NaAu2P3 in C2/c by r2SCAN+rVV10 → ρ 7.27 g cm⁻³, signed distance to the hull of all other phases (positive above) -29 meV per atom, cohesive energy 3.55 eV per atom
MoSiO5 in P4/nmm by r²SCAN → ρ 3.94 g cm⁻³, signed distance to the hull of all other phases (positive above) 107 meV per atom, cohesive energy 5.87 eV per atom
chalcopyrite BeCN2 in I-42d by GGA-PBE → ρ 3.29 g cm⁻³, signed distance to the hull of all other phases (positive above) 85 meV per atom, cohesive energy 5.89 eV per atom
Ti3VB5O in Cmcm, no spin by r²SCAN → ρ 4.98 g cm⁻³, cohesive energy 6.62 eV per atom, total density of states (TDOS) at EF 0.231 per eV per atom
NH4SnN2I3 in R3m by r²SCAN → ρ 2.92 g cm⁻³, signed distance to the hull of all other phases (positive above) 34 meV per atom, cohesive energy 3.17 eV per atom
MgPH2Cl in Pmm2 by r²SCAN → ρ 1.55 g cm⁻³, cohesive energy 2.98 eV per atom
LaICl in C2/m by r²SCAN → ρ 4.41 g cm⁻³, signed distance to the hull of all other phases (positive above) 43 meV per atom, cohesive energy 4.20 eV per atom
PtBr2 in Pnnm by r2SCAN+rVV10 → ρ 7.47 g cm⁻³, signed distance to the hull of all other phases (positive above) 61 meV per atom, cohesive energy 3.26 eV per atom; vs observed: PtBr2 (phase not stated): density 6.65 g/cm³ (298 K), cohesive energy 2.96 eV per atom (heats of formation)
Ca15Sc2P3 in R-3m by r²SCAN → ρ 1.78 g cm⁻³, cohesive energy 2.94 eV per atom
O3-NaRhO2 by r2SCAN+rVV10 → ρ 6.18 g cm⁻³, signed distance to the hull of all other phases (positive above) -83 meV per atom, cohesive energy 4.55 eV per atom
Rb3Cu8Se6 in C2/m by r²SCAN → ρ 5.69 g cm⁻³, signed distance to the hull of all other phases (positive above) 17 meV per atom, cohesive energy 3.41 eV per atom, total density of states (TDOS) at EF 0.32 per eV per atom
Na2CuPdCl6 in P21/m by r2SCAN+rVV10 → ρ 3.04 g cm⁻³, cohesive energy 3.15 eV per atom
LuIr2Ge2 in P4/nmm by GGA-PBE → ρ 13.14 g cm⁻³, signed distance to the hull of all other phases (positive above) 91 meV per atom, cohesive energy 5.93 eV per atom, total density of states (TDOS) at EF 0.48 per eV per atom
IrF3 in R-3c by GGA-PBE → ρ 8.05 g cm⁻³, signed distance to the hull of all other phases (positive above) 48 meV per atom, cohesive energy 3.97 eV per atom
LuRhS3 in Pnma by r²SCAN → ρ 6.87 g cm⁻³, signed distance to the hull of all other phases (positive above) 106 meV per atom, cohesive energy 5.10 eV per atom
Ca13Ni2Zn3 in Immm, no spin by r²SCAN → ρ 2.41 g cm⁻³, cohesive energy 2.34 eV per atom, total density of states (TDOS) at EF 0.84 per eV per atom